DFT results

At the DFT-PBE level, LiCoAl2 (space group Fm-3m) shows a compression modulus of 109 GPa.